First-principles data

| Compound | Space group | System | Theory | Remark | Result |
|---|---|---|---|---|---|
| Zr₈C₄O | P-4m2, tetragonal | neutral Oᵢ, 26-atom cell | PBEsol | - | density of states N(E) averaged over approximately E_F ± 0.4 eV 0.500 states/eV per atom |
| Au₂Cu(10-10) slab | P-62m, hexagonal | 19.5 Å film | vdW-DF-C09 | - | density of states N(E) averaged over approximately E_F ± 0.2 eV 0.288 states/eV per atom |
| SnHgS2 | R-3m | (11-20) surface, 5.4 Å film | PBEsol | - | conduction band minimum below the vacuum level 4.55 eV |
| MgZn₂S₃(010) slab | Imm2, orthorhombic | 5.8 Å film | WC | doubtful: the result may owe much to the strain of another method's geometry | conduction band minimum below the vacuum level 3.76 eV |
| Ta₂AlC MAX phase | - | Li(Ta), 1 in 16 | MACE-MPA-0 (machine-learned potential) | - | substitutional energy 1.75 eV |
| ordered Co₂FeSi₀.₇₅Ge₀.₂₅ | P4/mmm, tetragonal | - | MS-PBEl | - | calculated E_gap 0.00 eV |
| Y₃AlN(110) slab | Cmcm, orthorhombic | 10.2 Å film | HSE06 | - | vacuum work function 2.77 eV |
| Zn2WO4 | C2/c | - | PET-MAD-S 1.6 (machine-learned potential) | - | volume 13.4 Å^3/atom |
| Y2CuGe6 | Amm2 | (010) surface, 8.0 Å film | BEEF-vdW | doubtful: it includes the strain energy of another functional's geometry | surface energy γ 0.80 J m-2 |
| HfMoN₂(100) slab | Pnma, orthorhombic | 8.1 Å film | PBEsol | - | calculated E_gap 0.00 eV |
| TaCo₄Al₃ | I4/mmm, tetragonal | Ga(Al) (site 2 of 2), 1 in 12 | PBEsol | - | substitutional energy 0.47 eV |
| Sr₃TaAl₂O₉ | P-3m1, trigonal | Ge(Al), 1 in 6 | r2SCAN | - | cell length a 5.459 angstrom; lattice constant c 6.716 angstrom; average nearest-neighbor distance at the 6-coordinate dopant site 1.896 angstrom; change in cell volume per atom 0.062 % |
| SnGeSe4 | P-42c | neutral Sn-on-Ge antisite, 24-atom cell, from the pure elements | PBEsol | - | energy of formation -0.06 eV |
| Zr7C2N5 | P-1 | neutral N-on-C antisite, 28-atom cell, from the pure elements | LDA | doubtful: it includes the strain energy of another functional's geometry | energy of formation -2.63 eV |
| Ti₂NAs | P6₃/mmc, hexagonal | Pb(Ti), 1 in 16 | PBEsol | - | density of states N(E) averaged over approximately E_F ± 0.4 eV 0.464 states/eV per atom |
| PtInF₆ | P-1, triclinic | neutral V(F) (site 2 of 3), 32-atom cell, from the pure elements | r2SCAN+D3(BJ) | - | energy of formation 2.39 eV |